Computed values

Within MACE-MPA-0 (machine-learned potential), Ca$_{2}$Ba$_{2}$SiGeO$_{8}$ (#6) is found to have an enthalpy of formation of -2.9 eV atom⁻¹.